Computed values

compound & system & theory & remark & core-level C 1s binding energy (from the vacuum level of the adsorbate-free surface, calibrated to one measured line) [eV] \\
\hline
bare Si(100), with buckled dimers (p(2×2)) & C atom (in C3H9Si; bonded to 3 H and Si; one of 3 alike) of the adsorbed product of the step SiMe3Cl → SiMe3* + Cl*, coverage 0.85 per nm² & PBEsol ΔSCF on r2SCAN+rVV10 geometries & its lab check passed, but had no case like this; the product may have lower forms & 289.00 \\